First-principles data

Within r2SCAN ΔSCF on r2SCAN+rVV10 geometries, a surface Cu atom (bonded to 9 Cu, and to I of the adsorbate; level with the adsorbate-free surface's top heavy atom; one of 6 alike) beside intact adsorbed ZrI4 on bare Cu(111) (coverage 1.14 per nm²) (remark: its lab check passed, but had no case like this) is found to have a core-level Cu 2p3/2 binding energy (from the Fermi level, calibrated to one measured line) of 932.70 eV, a core-level Cu 2p3/2 binding-energy shift (relative to the substrate's own line) of -0.10 eV, an initial-state part of the Cu 2p3/2 shift (relative to the substrate's own line) of -0.25 eV and a final-state (screening) part of the Cu 2p3/2 shift (relative to the substrate's own line) of 0.15 eV.